Simulation summary

Within HSE06-D3(BJ)//r2SCAN+rVV10, the etch step ClF(g) → Cl (on the site's neighbour Si and a further Si) + F (on the site's own Si), with the surface's Si-Si parted, and Si-Cl formed (the first reaction of ClF near the Si-Si dimer bond of (*Si)2(*SiCl)SiCl) on dimerized Si(100)-(2×1) with one terminal Si-Cl bond per dimer atom (periodic slab with a lateral area of 1.18 nm²) (remark: r2SCAN+rVV10 missed its lab check on barriers; a ligand bridges two atoms, which the equation doesn't show; a state is metallic, and so sensitive to the k-mesh; another bond may react more easily; its electronic state is in doubt) is found to have a reverse barrier of 3.56 eV.